{"compound": "CoSi2", "system": "B step (close-packed, with a triangular microfacet) on the (111) surface, fluorite structure, unreconstructed, terrace ending in a whole Si-Co-Si layer, one layer high, from the vicinal (110) surface with terraces 4.3 Å wide, third lowest-energy edge termination in PBEsol at midway chemical potentials, whose least coordinated atom is Co with 4 neighbours, with 1 fewer Si atom per period than the crystal and its terraces would have", "method": "LDA on rescaled PBEsol geometries", "remark": "the same calculation in r2SCAN+rVV10 missed its lab check", "step energy per repeat unit at the midpoint of the pure-element chemical potential limits [meV]": 1837, "step energy per unit length at chemical potentials midway between the pure-element limits [meV/Å]": 491.4, "step energy per repeat unit under Co-rich conditions (Δμ_Co = 0 relative to elemental Co) [meV]": 1375, "step energy per repeat unit under Si-rich conditions (Δμ_Si = 0 relative to elemental Si) [meV]": 2299}
{"compound": "α-Al2O3", "space_group": "R-3c", "system": "La on Al's site", "method": "r2SCAN with HSE06 band edges + a polaron self-interaction correction", "remark": "such peaks were too low in GaN", "emission maximum assuming radiative electron capture by a center of charge +1 [eV]": 5.13}